formula	symmetry	case	method	remark	result
cubic InSb	F$\bar{4}$3m, cubic	Ca_In at the (111) intrinsic stacking fault, charge state -1	PBEsol on rescaled r²SCAN geometries (VASP)	not checked against measurements; uncertain by about 0.005 eV from the potential step across the fault	segregation energy (on the site nearest the fault plane, negative if bound, from the side of the polar fault on which the guest's energy is lower) -0.088 eV
Cu	Fm-3m	As on Cu's site at the top of the slip by 1/6[11-2] on (111)	r²SCAN	not checked against measurements	segregation energy (on the site nearest the fault plane, negative if bound) -0.137 eV; change in the fault energy per 1% of sites (estimated for a dilute random solution) -8.7 mJ/m²
cubic W	Im$\bar{3}$m, cubic	silicon on a tungsten site at a coherent twin boundary (CTB) on (112)	RPBE on r²SCAN geometries	not checked against measurements	segregation energy (on the site nearest the fault plane, negative if bound) 0.016 eV; segregation energy (on the lowest site near the fault, negative if bound) -0.331 eV
cubic Au	Fm$\bar{3}$m, cubic	Au vacancy at the unstable stacking fault for 1/6[11$\bar{2}$](111) slip	r²SCAN	not checked against measurements	segregation energy (on the site nearest the fault plane, negative if bound) 0.092 eV; segregation energy (on the lowest site near the fault, negative if bound) 0.004 eV
hexagonal GaN	P6$_3$mc, hexagonal	manganese on the gallium site at the (10$\bar{1}$0) inversion domain boundary (IDB*), charge state -1	r²SCAN	not checked against measurements	segregation energy (on the site nearest the fault plane, negative if bound) -0.081 eV
single H_Si defect in the first atomic layer of Co/Si-terminated CoSi(100)	-	H sits at the side of the vacancy, whose formation is included	r²SCAN+rVV10 on rescaled rev-vdW-DF2 geometries	the same calculation in rev-vdW-DF2 missed its lab check on pure metals; the slab may have a lower magnetic state; run without spin, though it may be magnetic	segregation energy (from the like site 4.4 Å deep, negative if this site is favored) -0.37 eV
cubic Ge	Fd$\bar{3}$m, cubic	As_Ge at the ESF on the (111) plane, q = 0, impurity together with the carrier it contributes, as at high dopant concentration	r²SCAN (VASP)	not checked against measurements	segregation energy (on the site nearest the fault plane, negative if bound) -0.004 eV; segregation energy (on the lowest site near the fault, negative if bound) -0.036 eV
cubic NiAl	Pm$\bar{3}$m, cubic	substitutional Ga on the Ni sublattice at an anti-phase boundary on (110), R = 1/2[1$\bar{1}$1], after in-plane sliding away from the ideal structure	PBEsol on r²SCAN geometries	not checked against measurements	segregation energy (on the site nearest the fault plane, negative if bound) -0.547 eV
hexagonal SiC	P6$_3$mc, hexagonal	tellurium occupying the silicon site at a single Shockley fault with (3,1) stacking on the (0001) plane, 4H, Zhdanov sequence towards the Si face, q = 0	PBEsol on rescaled r²SCAN geometries (VASP)	not checked against measurements; a lower structure may be missing	segregation energy (on the site nearest the fault plane, negative if bound, from the bulk's cubic site) -0.189 eV
GaSb	F-43m	Cd on Ga's site at the intrinsic stacking fault on (111), charge -1	PBEsol on r²SCAN geometries	not checked against measurements	segregation energy (on the site nearest the fault plane, negative if bound, from the side of the polar fault on which the guest's energy is lower) -0.003 eV